DFT results

crystal, symmetry, case, theory, remark, result
cassiterite (O2Sn), -, "Os substitutional on Sn (Os(Sn)), net magnetization 2 μB (q = +2), 3 μB (q = +1), metastable geometry for q = +2", HISS, such values missed their lab check, "ΔE_rel at q = +2, initial geometry q = +1 0.92 eV; S (q = +2, from the q = +1 geometry) 18; effective mode energy in charge state +2, one-dimensional +2/+1 configuration coordinate 44 meV; ΔE_rel at q = +1, initial geometry q = +2 1.01 eV; S (q = +1, from the q = +2 geometry) 20; effective mode energy in charge state +1, one-dimensional +2/+1 configuration coordinate 45 meV"
beta-N4Si3, -, "Mg-Ti pair (Mg(Si)–Ti(Si)), total magnetic moment 1 μB for q = -1 and 0 μB for q = -2", HISS, such values missed their lab check, "ΔE_rel at q = -1, initial geometry q = -2 0.95 eV; S (q = -1, from the q = -2 geometry) 12; effective mode energy in charge state -1, one-dimensional -1/-2 configuration coordinate 70 meV; ΔE_rel at q = -2, initial geometry q = -1 1.05 eV; S (q = -2, from the q = -1 geometry) 12; effective mode energy in charge state -2, one-dimensional -1/-2 configuration coordinate 80 meV"
rutile GeO2, P4_2/mnm, "Fe substitutional on Ge (Fe(Ge)), net magnetization 4 μB (q = 0), 5 μB (q = -1), metastable geometry for q = 0", HSE06, such values missed their lab check, "ΔE_rel at q = 0, initial geometry q = -1 0.95 eV; S (q = 0, from the q = -1 geometry) 14; effective mode energy in charge state 0, one-dimensional 0/-1 configuration coordinate 61 meV; ΔE_rel at q = -1, initial geometry q = 0 1.13 eV; S (q = -1, from the q = 0 geometry) 16; effective mode energy in charge state -1, one-dimensional 0/-1 configuration coordinate 65 meV"
quartz (O2Si), P3_221, "Mg-Li pair (Mg(Si)–Li(i)), net magnetization 1 μB (q = +2), 2 μB (q = +1), metastable geometry for q = +1", HSE06, it has rearranged away from the named sites; the same atoms are lower as another defect; a lower electronic state was found; from an extrapolated curve; such values missed their lab check, "ΔE_rel at q = +2, initial geometry q = +1 1.75 eV"
ordered Hf0.5Zr0.5O2, Pc, "Y-vacancy pair (Y(Zr)–V(O)), at an O site coordinated by 1 Hf and 2 Zr (mean distance 2.11 Å), magnetic moment 0 μB in charge state -1 and 1 μB in charge state -2, metastable configuration in charge state -1", HSE06, one charge is never the lowest (negative U); the pair isn't bound at some charges; such values missed their lab check, "ΔE_rel at q = -1, initial geometry q = -2 0.88 eV; S (q = -1, from the q = -2 geometry) 23; effective mode energy in charge state -1, one-dimensional -1/-2 configuration coordinate 31 meV; effective mode energy in charge state -2, one-dimensional -1/-2 configuration coordinate 29 meV"
3C-SiC, F-43m, "Mg on Si's site, net spin 2 μB at charge 0 and 1 μB at charge -1", DD-r2SCAN, such values missed their lab check, "ΔE_rel at q = 0, initial geometry q = -1 0.34 eV; S (q = 0, from the q = -1 geometry) 4.9; effective mode energy in charge state 0, one-dimensional 0/-1 configuration coordinate 61 meV; ΔE_rel at q = -1, initial geometry q = 0 0.36 eV; S (q = -1, from the q = 0 geometry) 4.8; effective mode energy in charge state -1, one-dimensional 0/-1 configuration coordinate 67 meV"
β-Ga2O3, -, "P substitutional on O (P(O)), on O bonded to 3 Ga at 1.91 Å on average, magnetization 1 μB per cell at charge 0 and 0 μB per cell at charge -1", r2SCAN, one charge is never the lowest (negative U); such values missed their lab check, "ΔE_rel at q = 0, initial geometry q = -1 0.99 eV; S (q = 0, from the q = -1 geometry) 32; effective mode energy in charge state 0, one-dimensional 0/-1 configuration coordinate 25 meV; ΔE_rel at q = -1, initial geometry q = 0 1.05 eV; S (q = -1, from the q = 0 geometry) 32; effective mode energy in charge state -1, one-dimensional 0/-1 configuration coordinate 27 meV"
cubic O3Y2, -, "Si substitutional on Y (Si(Y)), on Y bonded to 6 O at 2.28 Å on average, magnetization 0 μB per cell at charge +1 and 1 μB per cell at charge 0", HISS, one charge is never the lowest (negative U); such values missed their lab check, "ΔE_rel at q = +1, initial geometry q = 0 1.25 eV; S (q = +1, from the q = 0 geometry) 32; effective mode energy in charge state +1, one-dimensional +1/0 configuration coordinate 34 meV; ΔE_rel at q = 0, initial geometry q = +1 1.02 eV; S (q = 0, from the q = +1 geometry) 26; effective mode energy in charge state 0, one-dimensional +1/0 configuration coordinate 34 meV"
zinc-blende CdTe, F-43m, "Pb substitutional on Cd (Pb(Cd)), total magnetic moment 1 μB for q = +1 and 0 μB for q = 0", HSE06, such values missed their lab check, "ΔE_rel at q = +1, initial geometry q = 0 0.20 eV; S (q = +1, from the q = 0 geometry) 16; effective mode energy in charge state +1, one-dimensional +1/0 configuration coordinate 12 meV; ΔE_rel at q = 0, initial geometry q = +1 0.22 eV; S (q = 0, from the q = +1 geometry) 17; effective mode energy in charge state 0, one-dimensional +1/0 configuration coordinate 12 meV"
diamond-cubic Ge, -, "B-S pair (B(Ge)–S(Ge)), total magnetic moment 0 μB for q = +1 and 1 μB for q = 0", HISS, such values missed their lab check, "ΔE_rel at q = +1, initial geometry q = 0 0.32 eV; S (q = +1, from the q = 0 geometry) 21; effective mode energy in charge state +1, one-dimensional +1/0 configuration coordinate 16 meV; ΔE_rel at q = 0, initial geometry q = +1 0.20 eV; S (q = 0, from the q = +1 geometry) 14; effective mode energy in charge state 0, one-dimensional +1/0 configuration coordinate 15 meV"
zinc-blende GaP, F-43m, "Ti substitutional on Ga (Ti(Ga)), total magnetic moment 1 μB for q = 0 and 2 μB for q = -1", HISS, such values missed their lab check, "ΔE_rel at q = 0, initial geometry q = -1 0.12 eV; S (q = 0, from the q = -1 geometry) 4.2; effective mode energy in charge state 0, one-dimensional 0/-1 configuration coordinate 27 meV; ΔE_rel at q = -1, initial geometry q = 0 0.12 eV; S (q = -1, from the q = 0 geometry) 4.1; effective mode energy in charge state -1, one-dimensional 0/-1 configuration coordinate 27 meV"
α-Al2O3, R-3c, "Mo substitutional on Al (Mo(Al)), total magnetic moment 2 μB for q = -1 and 1 μB for q = -2", HISS, such values missed their lab check, "ΔE_rel at q = -1, initial geometry q = -2 1.24 eV; S (q = -1, from the q = -2 geometry) 18; effective mode energy in charge state -1, one-dimensional -1/-2 configuration coordinate 59 meV; ΔE_rel at q = -2, initial geometry q = -1 1.17 eV; S (q = -2, from the q = -1 geometry) 17; effective mode energy in charge state -2, one-dimensional -1/-2 configuration coordinate 57 meV"